Calculated properties

cubic CuGeIn [F-43m]
functional: PET-OMAD-S (machine-learned potential)
frequency of the lowest Γ-point optical mode (negative values denote imaginary frequencies): 48.96 cm-1

monoclinic CdMgS3SeZn2 [Cm]
functional: HSE06
ΔH_f: -1.04 eV per atom

monoclinic Al2S3 (aluminum sulfide) [C2/m], -1% biaxial strain in the (001) plane
functional: GLLB-SC
theoretical minimum vertical band gap: 4.297 eV
measured: unstrained Al2S3 (P61): band gap = 4.1 eV

cubic As4Sn3 [P-43m]
functional: AM05
theoretical electronic band gap: 0.41 eV

tetragonal AlB2N2P [I-4m2], -3% uniaxial strain along [110]
functional: PBEsol
remark: doubtful
κ_L along the c axis at room temperature: 72.32 W/m·K

tetragonal AuMgZn2 [I4/mmm], on the lattice of MgPdZn2
functional: HSE06
frequency of the lowest Γ-point optical mode (negative values denote imaginary frequencies): 106.2 cm-1

orthorhombic AlCu2 [Cmmm]
functional: PBEsol
D(E) averaged from about 0.2 eV below to about 0.2 eV above E_F: 0.251 states/eV per atom

monoclinic AlBN2 [Pm]
functional: DD-PBE0
theoretical electronic band gap: 3.12 eV

trigonal Pd2Pt [P-3m1]
functional: PBEsol
frequency of the lowest Γ-point optical mode (negative values denote imaginary frequencies): 80.42 cm-1

monoclinic MoNa2O2Te2 [C2/c]
functional: r2SCAN
arithmetic mean of the Voigt and Reuss shear moduli: 6.07 GPa
E_VRH: 15.97 GPa
Poisson's ratio (Hill): 0.316
polycrystalline longitudinal elastic wave velocity v_l: 2.472 km/s
transverse sound velocity v_t of the polycrystalline aggregate: 1.282 km/s

kesterite Ag2SnTe4Zn
functional: HSEsol
electron effective mass: 0.09 m_e

monoclinic GeSi3Ti2W2 [Pm]
functional: mBEEF
remark: doubtful: it includes the strain energy of another functional's geometry
ΔH_f: -0.17 eV per atom

hexagonal AuGeLu [P63mc], -2% uniaxial strain along [1-100]
functional: N12
theoretical electronic band gap: 0.00 eV

Pd2Mg3 [P-3m1]
functional: SG4
elastic stiffness c33: 138.5 GPa
elastic stiffness c44: 30.64 GPa
Poisson's ratio (Hill): 0.317
polycrystalline longitudinal elastic wave velocity v_l: 4.782 km/s
transverse sound velocity v_t of the polycrystalline aggregate: 2.474 km/s
elastic Debye temperature θ_D: 311.7 K

tetragonal LiMoTa2 [P4/mmm], on the lattice of Ta2MoZn
functional: HSE06
D(E) averaged from about 0.2 eV below to about 0.2 eV above E_F: 0.638 states/eV per atom
Fermi velocity averaged over the Fermi surface: 4.658 10⁵ m/s

rhombohedral Al5As4Bi3In2 [R3m], -0.8% uniaxial strain along [1-100]
functional: PBEsol
remark: without LO-TO splitting
highest Γ-point phonon frequency: 350 cm-1